CCSD(T)//PBE0-D3(BJ) run on the gas-phase reaction InCpMe2 → InCpMe + Me (remark: not checked against measurements) finished: BDE at 298 K = 245.0 kJ mol⁻¹
B3LYP-D4/C-PCM with no outer waters run on aqueous-phase [Ru(HO₂)(OH)(H₂O)₄]2+, octahedral, triplet, ligand bound by 1 O, protonated at O; ligand, in any protonation state: peroxide finished: harmonic wavenumber of the highest-frequency mode = 3784 cm⁻¹
DD-r²SCAN run on wurtzite gallium nitride, Si dopant on a N site, M_tot = 0 μ_B at q = +3, M_tot = 1 μ_B at q = +2 (remark: it has rearranged away from the named sites; one charge is never the lowest (negative U); the same atoms are lower as another defect; such values missed their lab check) finished: vertical emission energy for recombination of a conduction band electron with the defect in charge state +3 = 1.41 eV, vertical photoionization energy for electron emission from charge state +2 = 2.70 eV, vertical emission energy for radiative capture of a hole by the defect in charge state +2 = 0.99 eV, vertical photoionization energy for hole emission from charge state +3 = 2.28 eV
ωB97M-V/SMD//B3LYP-D4 run on the aqueous cleavage of the Si-C bond of Si(OH)3-CH2SiH3 (a cluster model of SiC or SiCO) by HF, 3 further explicit waters, etchant at 1 mol/L, dissociative path (remark: this method missed its lab check; the change with temperature is unreliable) finished: maximum Gibbs energy rise from the reactants or any minimum to a later transition state at 80 °C = 166.7 kJ mol⁻¹, log₁₀(k_TST/s⁻¹) per bond (80 °C, [etchant] = 1 M) = -11.8
PBE0-D3(BJ)/SMD//B3LYP-D4 run on aqueous substitution reaction between H₂SO₄ and Si(OH)₃(OSi(OH)₃) yielding Si(OH)₃(OS(O)₂(OH)) and Si(OH)₄, un-ionized molecules at 1 M in pure water, without explicit solvation (remark: checked against only a few measurements) finished: ΔG of reaction (25 °C) = 14.5 kJ mol⁻¹
r²SCAN+rVV10 run on methylated amorphous SiO₂ with 2.8 Si-CH₃/nm² and 1.4 OH/nm² (model of SiOCH), butyltrihydroxysilane adsorbed, lateral cell area: 1.45 nm² (remark: one patch of a glass that a learned potential made; the slab may have a lower form) finished: change in the cell's dipole moment on adsorption (positive if its positive end points outward) = -0.24 e Å, zero-point correction to the adsorption energy, ΔE_ZPE = 0.09 eV, molar entropy of adsorption (harmonic) at 250 °C and 1 bar = -224 J/(mol K)
rev-vdW-DF2 run on gaseous Ga(C5H13N3)H3 (C5H13N3 has SMILES CN(C)C(=N)N(C)C), from the crystal with space group P21/c, 4 formula units per primitive cell finished: permanent dipole moment = 8.18 D, mean bond length ⟨d(Ga–N)⟩ = 2.074 Å
rev-vdW-DF2//r²SCAN+rVV10 run on bare (100) face of TiN, reaction SiMe2(tBu)(NMe2) → SiMe2(tBu)* + NMe2* (SiMe2(tBu)(NMe2) = (tert-butyl)(dimethylamino)dimethylsilane), lateral cell area: 1.16 nm² (remark: r2SCAN+rVV10 missed its lab check on barriers) finished: energy barrier with respect to the adsorbed state = 1.67 eV, energy of the transition state with respect to the separated reactants = 0.81 eV